Calculated properties

formula  space group  case  functional  nearest Ar–Zr separation [Å]  nearest Ar–Si separation [Å]  d(Ar–V_Si) with the vacancy at the nearest ideal Si site [Å]
ZrSi2  Cmcm  Ar migration by the interstitial mechanism, at rest Ar takes a site of Si and pushes that atom out, at the highest saddle for diffusion within the (010) plane, Ar next to 2 Zr and 6 Si, host Si displaced off the lattice sites  r2SCAN  2.51  2.74  0.92